Computed values

[PET-OMAD-S (machine-learned potential)] ZnPbSn2S2Se2 (space group P2/m): incompressibility = 54 GPa
[HSE06] Li₄CdN₂ (space group R3̄m): computed direct gap Eg,dir = 2.461 eV, harmonic average of the effective mass of holes over crystal directions = 1.089 m0
[MACE-MPA-0 (machine-learned potential)] RuPtAl2 (space group P4/mmm) (remark: without LO-TO splitting): highest Γ-point phonon frequency = 302 cm^-1
[SevenNet-l3i5 (machine-learned potential)] BaAg₂Ga (space group R3̄m): incompressibility = 46 GPa